Relaxed structures from a DFT study of these cases:
- an O vacancy with added F near the interface of amorphous HfO2 on amorphous InGaZnO4
- an O vacancy near the interface of amorphous HfO2 on amorphous InGaZnO4

They can include metastable forms and reference structures, such as a clean host or a free molecule. Learned potentials proposed many of the starting structures, and made any amorphous part.

A periodic cell (FGa20Hf40In20O159Zn20, charge +1), relaxed in r2SCAN:
260
Lattice="11 0 0 0 11 0 0 0 26.3517" pbc="T T T"
O 7.808 1.008 0.041
O 6.058 8.37 0.119
In 1.758 9.328 0.179
O 5.204 0.05 0.447
O 4.337 5.72 0.488
Ga 0.853 4.29 0.707
O 3.435 8.255 0.715
In 9.399 2.167 0.828
Zn 5.311 1.99 0.981
O 10.529 5.644 1.004
O 0.192 8.052 1.071
O 7.657 9.744 1.534
Zn 7.055 7.523 1.601
O 7.208 5.41 1.721
In 4.862 9.548 1.811
In 9.737 9.649 1.815
O 0.804 10.306 1.838
In 1.929 1.037 1.914
F 1.888 5.456 1.947
Zn 7.284 0.56 2.083
O 1.036 2.994 2.099
O 3.764 2.042 2.212
O 6.732 2.431 2.31
Ga 9.001 5.492 2.307
In 3.722 6.624 2.312
O 8.868 7.431 2.313
Ga 0.515 6.859 2.432
O 9.304 0.835 2.598
O 9.305 3.639 2.633
O 5.454 7.767 2.809
Zn 6.192 4.184 2.916
O 3.228 10.379 2.867
Zn 3.037 3.533 3.098
O 1.944 7.758 3.11
O 4.484 4.837 3.449
O 5.889 10.84 3.394
Ga 1.611 9.578 3.557
O 10.501 5.922 3.682
Zn 4.25 0.83 3.764
In 0.14 3.858 3.848
Zn 8.174 2.465 3.852
O 10.405 9.304 3.887
O 1.252 0.671 4.083
O 7.731 6.021 4.537
In 9.189 7.635 4.537
In 10.228 0.395 4.588
O 2.027 4.112 4.62
In 5.879 7.267 4.798
O 3.747 6.885 4.868
Ga 6.889 10.418 4.85
O 6.767 3.325 4.984
O 7.389 8.707 5.013
O 8.201 0.735 5.209
O 10.211 2.651 5.217
O 3.746 1.751 5.366
O 2.076 9.441 5.407
In 3.696 4.898 5.576
Ga 7.298 4.837 5.883
In 2.031 0.632 6.09
Zn 5.431 2.198 6.058
Ga 3.042 8.038 6.085
O 5.987 0.126 6.306
O 5.681 5.661 6.306
O 9.961 7.535 6.487
O 10.985 10.749 6.485
O 4.807 8.488 6.679
Zn 0.438 8.804 6.79
Ga 10.647 3.071 6.971
Ga 7.755 1.011 7.088
O 0.101 4.785 7.432
O 8.364 4.902 7.386
O 1.884 7.427 7.356
Ga 4.903 10.162 7.457
O 1.016 1.933 7.607
O 3.326 4.52 7.576
Ga 9.785 6.114 7.597
O 6.482 2.291 7.675
O 3.155 10.711 7.685
O 9.206 2.18 7.778
Zn 5.569 6.987 7.754
O 8.47 10.597 8.03
Zn 1.771 5.621 8.101
In 10.41 0.389 8.437
O 7.219 7.28 8.691
O 0.617 9.529 8.822
In 7.806 3.487 8.932
O 5.771 10.435 9.022
Zn 2.029 2.278 9.175
Ga 4.216 4.539 9.28
O 4.525 6.451 9.268
O 10.279 6.686 9.334
In 7.575 9.209 9.257
Ga 2.397 10.002 9.253
Zn 5.503 1.399 9.445
O 3.943 2.679 9.548
O 6.108 4.483 10.017
O 3.661 8.91 9.997
O 2.41 5.399 10.104
Ga 10.91 8.348 10.082
O 2.155 0.471 10.277
O 7.182 1.963 10.267
O 10.104 0.921 10.401
Ga 3.164 7.146 10.55
O 9.042 3.974 10.579
In 6.342 6.606 10.567
O 9.282 9.046 10.598
Ga 9.644 5.7 10.782
O 1.352 2.758 10.952
O 1.408 7.91 11.076
O 6.494 8.785 11.082
Ga 4.922 9.841 11.121
O 5.06 0.669 11.304
In 8.321 0.656 11.361
Zn 0.654 0.604 11.565
In 3.391 1.839 11.582
Ga 1.709 4.415 11.642
O 8.194 6.44 11.618
Zn 6.756 3.334 11.707
O 0.009 5.222 11.911
O 4.55 6.749 11.883
O 3.501 3.923 12.136
In 9.868 3.232 12.449
In 8.586 8.446 12.553
O 0.28 9.942 12.562
O 4.23 9.411 12.793
O 7.928 2.167 12.882
Ga 4.467 5.23 12.892
Ga 1.058 8.32 12.97
O 8.075 10.501 13.021
O 6.19 4.528 13.146
O 10.772 1.547 13.189
O 2.637 1.002 13.325
O 2.013 6.684 13.45
O 10.391 7.48 13.364
Zn 5.517 8.249 13.501
O 1.171 3.906 13.59
Zn 7.762 5.786 13.717
O 7.217 7.617 13.837
O 9.385 4.598 13.986
Zn 10.268 10.711 13.952
Hf 0.221 5.717 14.133
Zn 3.273 10.313 14.161
Hf 1.423 2.112 14.464
Hf 7.418 0.964 14.623
O 4.255 5.509 14.721
O 1.846 8.848 14.743
O 5.65 2.252 15.06
Hf 2.984 7.124 15.273
O 4.705 8.205 15.328
Hf 5.668 4.228 15.399
O 8.965 10.877 15.389
O 0.663 0.307 15.521
O 8.424 2.352 15.719
O 7.339 5.197 15.681
O 6.087 10.825 15.722
O 2.871 2.609 15.843
O 1.64 5.646 15.834
O 0.084 2.788 15.927
O 10.191 6.009 15.915
O 3.348 10.721 16.065
Hf 9.181 4.261 16.2
Hf 4.513 1.259 16.514
Hf 9.996 1.152 16.576
Hf 1.296 9.723 16.713
Hf 5.828 9.039 16.778
O 7.504 8.047 16.923
O 2.392 7.843 17.142
O 10.795 8.252 17.135
O 5.371 4.268 17.335
Hf 0.59 6.403 17.449
Hf 1.75 3.341 17.474
O 10.872 4.328 17.655
O 10.458 10.595 17.833
O 5.077 7.396 17.916
O 5.829 1.457 18.036
O 8.297 4.611 17.972
Hf 6.728 6.096 18.148
Hf 9.026 8.747 18.132
O 9.317 1.987 18.3
O 3.45 2.27 18.263
O 2.235 10.248 18.353
O 5.085 9.909 18.532
O 1.009 1.961 18.649
O 2.1 5.128 18.559
O 7.942 10.394 18.564
Hf 3.53 8.485 19.009
Hf 5.19 3.205 19.145
O 8.1 7.173 19.192
Hf 9.808 3.793 19.31
O 10.574 6.102 19.326
Hf 9.637 0.431 19.635
Hf 6.282 0.239 19.743
Hf 2.534 0.83 19.672
O 5.83 5.274 19.707
O 1.65 7.752 19.689
O 9.96 8.871 19.985
O 6.819 2.491 20.15
O 4.532 1.262 20.375
Hf 1.371 5.747 20.376
O 0.475 0.157 20.614
O 8.629 4.79 20.574
O 2.968 9.908 20.618
O 0.415 4.014 20.736
O 4.249 7.584 20.667
O 9.658 2.206 20.767
O 4.141 3.822 20.793
O 8.082 0.16 20.923
Hf 9.244 6.718 20.907
Hf 0.779 9.105 21.032
O 2.241 1.979 21.381
O 5.952 9.912 21.448
Hf 4.657 5.709 21.589
Hf 7.496 3.535 21.712
O 0.15 7.005 21.761
Hf 0.352 2.224 21.866
O 7.854 7.811 21.86
O 2.538 5.913 21.993
Hf 4.087 2.323 22.311
O 6.493 5.195 22.301
Hf 4.152 9.203 22.253
Hf 7.86 9.766 22.382
O 2.064 8.665 22.604
O 10.039 9.531 22.564
O 3.989 0.202 22.841
O 6.123 2.397 22.858
O 8.943 5.674 22.908
O 5.069 7.377 23.117
O 4.136 4.274 23.222
O 8.659 2.913 23.251
Hf 1.516 6.94 23.45
O 0.594 0.801 23.457
O 0.355 3.374 23.539
Hf 7.219 6.712 23.573
O 8.489 0.125 23.99
O 7.247 8.742 24.121
O 3.224 2.11 24.295
Hf 9.666 4.409 24.332
Hf 10.364 10.408 24.349
O 6.095 0.269 24.527
Hf 7.263 1.968 24.541
O 0.081 5.999 24.627
O 3.901 9.252 24.559
O 2.935 6.322 24.716
Hf 4.105 0.235 24.855
O 5.863 5.809 24.918
O 0.593 8.618 24.863
Hf 1.176 2.041 25.003
Hf 4.004 4.341 25.184
O 8.473 6.304 25.334
Hf 4.548 7.399 25.355
O 8.234 3.552 25.638
O 5.558 3.03 25.709
Hf 7.236 9.999 25.777
O 10.756 0.796 25.926
Hf 10.142 7.287 25.853
O 9.277 9.247 25.875
O 10.712 3.32 25.974
O 2.238 3.707 26.005
O 2.37 0.405 26.121
Zn 6.894 4.846 26.254

A periodic cell (FGa20Hf40In20O159Zn20, net moment 1 μB), relaxed in r2SCAN:
260
Lattice="11 0 0 0 11 0 0 0 26.3517" pbc="T T T"
O 7.808 1.009 0.023
O 6.061 8.366 0.103
In 1.758 9.329 0.179
O 5.2 0.043 0.429
O 4.333 5.72 0.472
Ga 0.842 4.289 0.702
O 3.439 8.257 0.703
In 9.382 2.177 0.837
Zn 5.315 1.987 0.981
O 10.516 5.643 0.99
O 0.203 8.047 1.06
O 7.649 9.751 1.52
Zn 7.056 7.536 1.602
O 7.209 5.42 1.72
In 4.86 9.554 1.81
In 9.734 9.648 1.816
O 0.801 10.306 1.824
In 1.923 1.039 1.921
F 1.884 5.471 1.915
Zn 7.292 0.561 2.095
O 1.036 2.999 2.092
O 3.766 2.041 2.203
O 6.753 2.436 2.282
Ga 8.999 5.502 2.315
In 3.728 6.62 2.315
O 8.875 7.447 2.292
Ga 0.523 6.865 2.429
O 9.309 0.826 2.586
O 9.307 3.644 2.629
O 5.455 7.774 2.801
Zn 6.205 4.18 2.923
O 3.224 10.381 2.859
Zn 3.046 3.531 3.099
O 1.953 7.763 3.102
O 4.49 4.842 3.423
O 5.886 10.845 3.389
Ga 1.608 9.58 3.56
O 10.502 5.931 3.671
Zn 4.245 0.829 3.767
Zn 8.189 2.474 3.865
In 0.143 3.862 3.851
O 10.418 9.303 3.881
O 1.25 0.666 4.075
O 7.744 6.025 4.515
In 9.197 7.643 4.541
In 10.228 0.394 4.591
O 2.033 4.128 4.608
In 5.882 7.276 4.796
O 3.75 6.875 4.869
Ga 6.884 10.426 4.851
O 6.765 3.338 4.964
O 7.396 8.716 5.001
O 8.197 0.746 5.201
O 10.208 2.651 5.214
O 3.735 1.757 5.36
O 2.079 9.439 5.408
In 3.719 4.88 5.577
Ga 7.311 4.845 5.871
In 2.029 0.637 6.093
Zn 5.417 2.221 6.06
Ga 3.045 8.032 6.085
O 5.982 0.135 6.306
O 5.698 5.671 6.304
O 9.967 7.546 6.492
O 10.986 10.753 6.489
O 4.81 8.491 6.678
Zn 0.445 8.812 6.797
Ga 10.645 3.078 6.971
Ga 7.752 1.022 7.085
O 0.107 4.792 7.428
O 8.37 4.911 7.38
O 1.891 7.437 7.369
Ga 4.903 10.166 7.457
O 1.011 1.938 7.617
O 3.332 4.523 7.588
Ga 9.79 6.12 7.597
O 6.476 2.3 7.674
O 3.156 10.718 7.692
O 9.203 2.19 7.779
Zn 5.576 6.991 7.754
O 8.469 10.607 8.028
Zn 1.778 5.624 8.092
In 10.407 0.401 8.444
O 7.226 7.284 8.698
O 0.617 9.539 8.833
In 7.802 3.501 8.927
O 5.767 10.434 9.03
Zn 2.031 2.282 9.18
Ga 4.218 4.542 9.285
O 4.53 6.46 9.274
O 10.287 6.687 9.339
In 7.582 9.214 9.258
Ga 2.399 10.007 9.255
Zn 5.503 1.402 9.436
O 3.943 2.678 9.56
O 6.103 4.489 10.033
O 3.661 8.914 10.007
O 2.42 5.399 10.119
Ga 10.916 8.348 10.084
O 2.164 0.471 10.292
O 7.176 1.977 10.264
O 10.089 0.931 10.416
O 9.046 3.977 10.577
In 6.347 6.61 10.567
Ga 3.168 7.15 10.552
O 9.288 9.043 10.61
Ga 9.651 5.701 10.783
O 1.348 2.754 10.964
O 1.411 7.909 11.086
O 6.502 8.787 11.096
Ga 4.929 9.847 11.118
In 8.287 0.638 11.347
O 5.082 0.673 11.318
Zn 0.647 0.608 11.559
In 3.402 1.833 11.584
Ga 1.715 4.412 11.646
O 8.198 6.432 11.629
Zn 6.743 3.329 11.706
O 0.013 5.219 11.918
O 4.556 6.753 11.897
O 3.505 3.915 12.148
In 9.857 3.218 12.431
In 8.584 8.44 12.554
O 0.299 9.953 12.576
O 4.233 9.414 12.792
O 7.918 2.157 12.883
Ga 4.47 5.226 12.892
Ga 1.061 8.323 12.972
O 8.102 10.501 13.039
O 10.775 1.554 13.204
O 6.192 4.521 13.158
O 2.656 1.008 13.339
O 10.395 7.482 13.372
O 2.015 6.686 13.46
Zn 5.513 8.233 13.484
O 1.188 3.914 13.598
Zn 7.768 5.782 13.707
O 7.216 7.612 13.844
Zn 10.246 10.716 13.938
O 9.389 4.588 13.985
Hf 0.223 5.714 14.128
Zn 3.277 10.31 14.16
Hf 1.426 2.115 14.457
Hf 7.424 0.965 14.624
O 4.255 5.505 14.725
O 1.85 8.847 14.751
O 5.655 2.251 15.062
Hf 2.985 7.118 15.276
O 4.705 8.201 15.323
Hf 5.674 4.228 15.393
O 8.969 10.88 15.403
O 0.671 0.311 15.529
O 8.433 2.354 15.718
O 7.342 5.201 15.684
O 6.089 10.825 15.721
O 2.876 2.608 15.845
O 1.642 5.639 15.842
O 0.095 2.793 15.931
O 10.193 6.01 15.913
O 3.357 10.715 16.069
Hf 9.184 4.263 16.195
Hf 4.512 1.262 16.51
Hf 10.007 1.155 16.577
Hf 1.296 9.724 16.706
Hf 5.823 9.04 16.768
O 7.5 8.05 16.918
O 2.392 7.84 17.145
O 10.793 8.254 17.131
O 5.374 4.269 17.332
Hf 0.588 6.405 17.447
Hf 1.749 3.345 17.468
O 10.87 4.331 17.656
O 10.455 10.594 17.835
O 5.074 7.395 17.912
O 5.827 1.458 18.034
O 8.297 4.609 17.969
Hf 6.725 6.096 18.139
Hf 9.023 8.75 18.126
O 9.316 1.985 18.3
O 3.449 2.274 18.263
O 2.234 10.249 18.35
O 5.084 9.908 18.529
O 1.008 1.96 18.638
O 2.098 5.13 18.561
O 7.938 10.395 18.563
Hf 3.526 8.486 19.005
Hf 5.189 3.208 19.142
O 8.099 7.173 19.184
Hf 9.803 3.791 19.306
O 10.571 6.107 19.322
Hf 9.633 0.429 19.634
Hf 6.278 0.239 19.74
Hf 2.532 0.832 19.667
O 5.826 5.277 19.7
O 1.645 7.755 19.688
O 9.954 8.877 19.978
O 6.818 2.495 20.145
O 4.53 1.263 20.371
Hf 1.367 5.75 20.374
O 0.475 0.159 20.607
O 8.623 4.789 20.566
O 2.967 9.911 20.614
O 0.41 4.017 20.732
O 4.244 7.584 20.662
O 9.656 2.206 20.766
O 4.137 3.824 20.789
O 8.076 0.164 20.919
Hf 9.24 6.715 20.902
Hf 0.773 9.109 21.031
O 2.237 1.984 21.372
O 5.95 9.911 21.442
Hf 4.652 5.711 21.587
Hf 7.494 3.535 21.71
O 0.144 7.007 21.757
Hf 0.35 2.225 21.865
O 7.854 7.811 21.852
O 2.532 5.917 21.989
Hf 4.083 2.325 22.309
O 6.489 5.196 22.292
Hf 4.149 9.205 22.251
Hf 7.861 9.766 22.378
O 2.059 8.668 22.597
O 10.041 9.533 22.552
O 3.986 0.203 22.833
O 6.118 2.399 22.846
O 8.937 5.668 22.898
O 5.068 7.375 23.108
O 4.131 4.277 23.218
O 8.651 2.912 23.252
O 0.592 0.801 23.447
O 0.347 3.374 23.534
Hf 1.508 6.945 23.45
Hf 7.214 6.713 23.567
O 8.488 0.118 23.979
O 7.244 8.742 24.109
O 3.216 2.109 24.281
Hf 9.658 4.41 24.333
Hf 10.36 10.407 24.348
O 6.093 0.268 24.511
Hf 7.251 1.973 24.543
O 3.904 9.254 24.543
O 0.071 6 24.619
O 2.93 6.327 24.705
Hf 4.101 0.237 24.851
O 5.862 5.807 24.908
O 0.589 8.615 24.856
Hf 1.169 2.036 25.002
Hf 4.001 4.34 25.183
O 8.467 6.304 25.322
Hf 4.547 7.399 25.353
O 8.22 3.561 25.633
O 5.545 3.014 25.69
Hf 7.231 10.002 25.77
O 10.75 0.79 25.91
Hf 10.137 7.286 25.855
O 9.272 9.242 25.864
O 10.701 3.314 25.967
O 2.227 3.712 25.988
O 2.366 0.408 26.107
Zn 6.899 4.87 26.256

A periodic cell (FGa20Hf40In20O159Zn20, charge +1), relaxed in r2SCAN:
260
Lattice="11 0 0 0 11 0 0 0 26.3517" pbc="T T T"
O 7.822 1.013 0.043
O 6.048 8.392 0.132
In 1.723 9.359 0.208
O 5.194 0.065 0.457
O 4.301 5.743 0.492
Ga 0.928 4.303 0.715
O 3.41 8.28 0.698
In 9.401 2.232 0.826
O 10.804 5.757 0.938
Zn 5.271 1.996 0.968
O 0.056 8.188 1.115
O 7.681 9.745 1.533
Zn 7.059 7.595 1.623
O 7.091 5.446 1.794
In 4.831 9.56 1.802
In 9.743 9.756 1.811
In 1.936 1.077 1.929
O 0.814 10.369 1.864
Zn 7.26 0.569 2.046
O 0.944 2.967 2.092
F 1.971 5.311 2.149
O 3.76 2.078 2.245
O 6.703 2.433 2.297
In 3.675 6.643 2.304
Ga 0.432 6.866 2.383
O 8.829 7.407 2.41
O 9.282 0.914 2.599
O 9.248 3.733 2.698
Ga 8.713 5.539 2.76
O 5.417 7.784 2.816
Zn 6.058 4.132 2.855
O 3.227 10.385 2.89
O 1.887 7.769 3.034
Zn 3.003 3.543 3.157
O 5.9 10.84 3.391
O 4.448 4.86 3.497
Ga 1.595 9.588 3.559
O 10.51 5.971 3.743
Zn 4.259 0.829 3.775
Zn 8.141 2.462 3.833
In 0.128 3.91 3.841
O 10.391 9.389 3.895
O 1.268 0.7 4.104
O 7.826 5.973 4.511
In 10.245 0.469 4.603
In 9.229 7.737 4.588
O 1.997 4.034 4.712
In 5.826 7.298 4.792
O 3.689 6.902 4.881
Ga 6.895 10.422 4.852
O 6.755 3.315 4.996
O 7.368 8.694 5.029
O 8.206 0.736 5.213
O 10.217 2.682 5.222
O 3.76 1.74 5.382
O 2.043 9.436 5.411
In 3.668 4.919 5.588
Ga 7.303 4.822 5.878
In 2.034 0.657 6.1
Zn 5.432 2.2 6.076
Ga 3.021 8.056 6.116
O 5.999 0.127 6.312
O 5.714 5.717 6.258
O 9.954 7.583 6.534
O 10.988 10.786 6.503
O 4.802 8.496 6.675
Zn 0.442 8.844 6.825
Ga 10.665 3.098 6.969
Ga 7.766 1.025 7.091
O 0.099 4.813 7.45
O 8.358 4.925 7.384
O 1.881 7.454 7.403
Ga 4.907 10.17 7.459
O 1.028 1.963 7.62
O 3.348 4.556 7.589
Ga 9.779 6.136 7.615
O 6.491 2.299 7.685
O 3.153 10.705 7.682
O 9.216 2.205 7.776
Zn 5.585 7.001 7.755
O 8.48 10.62 8.045
Zn 1.773 5.637 8.125
In 10.417 0.424 8.453
O 7.233 7.296 8.692
O 0.616 9.557 8.841
In 7.819 3.498 8.938
O 5.773 10.446 9.024
Zn 2.038 2.298 9.188
Ga 4.23 4.556 9.296
O 4.541 6.47 9.271
O 10.28 6.707 9.349
In 7.582 9.226 9.262
Ga 2.401 10.015 9.262
Zn 5.514 1.412 9.45
O 3.953 2.695 9.553
O 6.119 4.498 10.021
O 3.668 8.925 10.003
O 2.426 5.413 10.116
Ga 10.912 8.369 10.097
O 2.166 0.488 10.282
O 7.192 1.975 10.273
O 10.112 0.949 10.417
O 9.048 3.991 10.585
In 6.353 6.622 10.572
Ga 3.174 7.163 10.555
O 9.284 9.068 10.61
Ga 9.652 5.715 10.795
O 1.362 2.774 10.963
O 1.415 7.924 11.081
O 6.5 8.798 11.084
Ga 4.93 9.855 11.127
O 5.07 0.682 11.309
In 8.328 0.665 11.369
Zn 0.666 0.615 11.574
In 3.403 1.852 11.59
O 8.2 6.456 11.626
Zn 6.769 3.346 11.714
Ga 1.721 4.429 11.657
O 0.018 5.232 11.917
O 4.559 6.761 11.887
O 3.513 3.934 12.143
In 9.877 3.239 12.451
In 8.592 8.459 12.563
O 0.282 9.949 12.563
O 4.237 9.422 12.797
O 7.937 2.177 12.888
Ga 4.478 5.243 12.897
Ga 1.064 8.328 12.975
O 8.072 10.511 13.027
O 6.2 4.54 13.15
O 10.78 1.556 13.195
O 2.64 1.008 13.324
O 10.396 7.489 13.37
O 2.019 6.689 13.451
Zn 5.523 8.261 13.507
O 1.179 3.915 13.595
Zn 7.769 5.797 13.726
O 7.222 7.628 13.844
O 9.391 4.605 13.988
Zn 10.279 10.72 13.959
Hf 0.224 5.725 14.139
Zn 3.279 10.321 14.166
Hf 1.43 2.12 14.469
Hf 7.424 0.97 14.627
O 4.262 5.517 14.725
O 1.851 8.854 14.743
O 5.655 2.258 15.059
Hf 2.989 7.129 15.276
O 4.707 8.214 15.331
Hf 5.673 4.234 15.403
O 8.973 10.885 15.392
O 0.669 0.313 15.523
O 8.43 2.358 15.725
O 7.344 5.204 15.686
O 6.092 10.83 15.723
O 2.878 2.619 15.843
O 1.642 5.652 15.836
O 0.09 2.795 15.928
O 10.193 6.014 15.92
O 3.35 10.731 16.067
Hf 9.185 4.267 16.205
Hf 4.519 1.266 16.515
Hf 10.002 1.159 16.582
Hf 1.296 9.727 16.714
Hf 5.833 9.044 16.78
O 7.507 8.048 16.924
O 2.395 7.848 17.141
O 10.798 8.256 17.135
O 5.375 4.271 17.337
Hf 1.753 3.346 17.476
Hf 0.593 6.407 17.453
O 10.873 4.33 17.659
O 10.459 10.597 17.833
O 5.08 7.399 17.916
O 5.834 1.462 18.035
O 8.299 4.613 17.977
Hf 9.027 8.75 18.132
Hf 6.729 6.1 18.15
O 9.32 1.988 18.306
O 3.455 2.274 18.262
O 2.235 10.247 18.353
O 5.085 9.913 18.53
O 1.014 1.957 18.639
O 2.101 5.132 18.56
O 7.941 10.396 18.56
Hf 3.531 8.486 19.009
Hf 5.194 3.209 19.149
O 8.102 7.177 19.195
Hf 9.806 3.794 19.315
O 10.572 6.105 19.326
Hf 9.637 0.429 19.639
Hf 6.283 0.242 19.741
Hf 2.54 0.832 19.667
O 5.83 5.277 19.708
O 1.65 7.753 19.684
O 9.958 8.883 19.983
O 6.823 2.494 20.151
O 4.535 1.264 20.37
Hf 1.369 5.747 20.377
O 0.476 0.161 20.615
O 8.63 4.791 20.582
O 2.972 9.909 20.614
O 0.416 4.012 20.734
O 4.249 7.584 20.667
O 9.656 2.206 20.777
O 4.14 3.823 20.795
O 8.081 0.16 20.92
Hf 9.243 6.718 20.91
Hf 0.781 9.107 21.029
O 2.243 1.979 21.37
O 5.954 9.909 21.441
Hf 4.654 5.708 21.59
Hf 7.498 3.531 21.721
O 0.152 7.011 21.751
Hf 0.357 2.216 21.865
O 7.852 7.81 21.861
O 2.538 5.912 21.99
Hf 4.155 9.203 22.25
Hf 4.085 2.322 22.311
O 6.488 5.191 22.305
Hf 7.856 9.768 22.381
O 2.062 8.674 22.6
O 10.038 9.528 22.564
O 4.001 0.199 22.83
O 6.12 2.394 22.853
O 8.929 5.675 22.918
O 5.067 7.359 23.116
O 4.14 4.274 23.233
O 8.643 2.92 23.277
Hf 1.521 6.945 23.445
O 0.589 0.804 23.457
O 0.353 3.372 23.536
Hf 7.209 6.714 23.566
O 8.477 0.119 23.983
O 7.211 8.741 24.11
O 3.195 2.087 24.261
Hf 9.681 4.407 24.33
Hf 10.351 10.41 24.348
O 6.092 0.273 24.534
O 3.917 9.256 24.541
Hf 7.232 1.989 24.565
O 0.064 6.015 24.568
O 2.938 6.329 24.712
Hf 4.1 0.239 24.846
O 5.874 5.81 24.948
O 0.609 8.619 24.881
Hf 1.175 2.042 25.007
Hf 4.042 4.352 25.196
O 8.481 6.318 25.363
Hf 4.541 7.411 25.355
O 5.536 2.978 25.673
O 8.235 3.571 25.669
O 9.257 9.248 25.827
Hf 7.246 10.001 25.759
O 10.746 0.806 25.928
Hf 10.173 7.285 25.859
O 10.735 3.363 25.978
O 2.294 3.667 26.032
O 2.373 0.415 26.128
Zn 7.035 4.989 26.284
